DFT (PBEsol) run on hcp Co (P63/mmc), (0001) surface, 15.8 Å film finished: average distance from each atom to its closest neighbor = 2.406 Å, geometric slab thickness excluding atomic radii = 13.80 Å, closest atom–atom distance = 2.390 Å
DFT (PBE) run on orthorhombic TiTaSi2 (010) (Immm, orthorhombic), 4.5 Å thick film finished: average distance from each atom to its closest neighbor = 2.591 Å, geometric slab thickness excluding atomic radii = 2.165 Å, closest atom–atom distance = 2.587 Å
PBE+D3(BJ) run on W3MoS6Se2 (Cm), sheet, 2 layers finished: average distance from each atom to its closest neighbor = 2.425 Å, thickness t measured between outermost atomic centres = 9.460 Å, average spacing between neighboring layers = 6.150 Å
DFT (PBE) run on TiO2 (Pnma), (010) surface, 9.4 Å film finished: average distance from each atom to its closest neighbor = 1.833 Å, geometric slab thickness excluding atomic radii = 8.150 Å, closest atom–atom distance = 1.792 Å
DFT (PBEsol) run on monoclinic GeSiN2O (001) (P2_1, monoclinic), 19.2 Å thick film finished: average distance from each atom to its closest neighbor = 1.700 Å, geometric slab thickness excluding atomic radii = 17.59 Å, closest atom–atom distance = 1.635 Å
DFT (PBE) run on monoclinic Pt2Ni3 (100) (C2/m, monoclinic), 7.5 Å thick film finished: average distance from each atom to its closest neighbor = 2.557 Å, geometric slab thickness excluding atomic radii = 6.476 Å, closest atom–atom distance = 2.534 Å
DFT (PBE) run on AgReO4 (I41/a), (001) surface, 5.8 Å film finished: average distance from each atom to its closest neighbor = 1.867 Å, geometric slab thickness excluding atomic radii = 5.098 Å, closest atom–atom distance = 1.726 Å
DFT (PBEsol) run on GaBAsSb (R3m), (11-20) surface, 3.8 Å film finished: average distance from each atom to its closest neighbor = 2.156 Å, geometric slab thickness excluding atomic radii = 2.581 Å, closest atom–atom distance = 2.011 Å
DFT (PBE) run on W3Mo (Immm), (010) surface, 4.5 Å film finished: average distance from each atom to its closest neighbor = 2.607 Å, geometric slab thickness excluding atomic radii = 2.111 Å, closest atom–atom distance = 2.605 Å
r2SCAN meta-GGA run on orthorhombic Mg2HgZnO4 (010) (Amm2, orthorhombic), 4.0 Å thick film finished: average distance from each atom to its closest neighbor = 1.923 Å, geometric slab thickness excluding atomic radii = 2.825 Å, closest atom–atom distance = 1.873 Å
PBE+D3(BJ) run on rhombohedral Sb2SSeTe (R3m, rhombohedral), two-dimensional structure, 2-layer finished: average distance from each atom to its closest neighbor = 2.826 Å, thickness t measured between outermost atomic centres = 16.49 Å, average spacing between neighboring layers = 9.450 Å
DFT (PBEsol) run on Cu (Fm-3m), (001) surface, 3.6 Å film finished: average distance from each atom to its closest neighbor = 2.468 Å, geometric slab thickness excluding atomic radii = 1.699 Å, closest atom–atom distance = 2.468 Å